Computed values

1. In$_{2}$GaAlN$_{4}$ in Imm2: GLLB-SC calculated direct gap E$_{g}$,dir 1.421 eV
2. NpH3 in P-3m1, +3.6% biaxial strain in the (0001) plane: HSE06 density of states N(E) averaged over approximately E$_{F}$ ± 0.4 eV 0.259 states/eV per atom
3. Hf$_{4}$Ta$_{4}$MnRu$_{7}$ in P-43m: r²SCAN+SOC density of states N(E) averaged over approximately E$_{F}$ ± 0.4 eV 0.692 states/eV per atom
4. cubic antiperovskite Ca$_{3}$GeO in Pm-3m: MACE-MPA-0 (machine-learned potential) ΔE$_{f}$ -1.6 eV atom⁻¹